First-principles data

Calculations on the Mo$_{Ge}$ defect in tetragonal GeSi$_3$ (P-4m2) (alloy with ordered site occupancies) with DD-RSH-CAM yield a d$_{NN}$(Mo–Si) at q = 0 of 2.43 Å and a molybdenum displacement from the lattice site in the 0 charge state of 0.06 Å.